Computed values

| formula | space group | system | functional | calculated bandgap energy [eV] |
|---|---|---|---|---|
| TiPtSi (001) | Pnma, No. 62 | 18.3 Å thin film | HSE06 | 0.00 |